Simulation summary

4H-silicon carbide in P63mc, no. 186, (Mg_Si–C_Si) defect complex, 4H polytype, charge 0, spin 1, on the hexagonal site of Si and the quasi-cubic site of Si, about C1 symmetry, nucleus: C with 3 C at 1.42 to 1.56 Å, part of the defect, 2.72 Å from the atom with the most spin by DD-PBE0 on HSE06 geometries (remark: the ground state is unsure) → isotropic ¹³C hyperfine coupling a 3.44 MHz, axial ¹³C hyperfine coupling b (A∥ = a + 2b) -1.12 MHz, net spin on the atom (in its Voronoi cell) -0.014 electrons